Computed values

Crystal & Symmetry & Theory & Remark & Hole mass (harmonic mean over directions) [m_e] \\
\hline
LiAgTlAlS$_4$ & I$\bar{4}$, tetragonal & LMBJ & - & 2.063 \\
Ba$_2$ZrPbO$_6$ & P4/mmm, tetragonal & SCAN & doubtful & 0.595 \\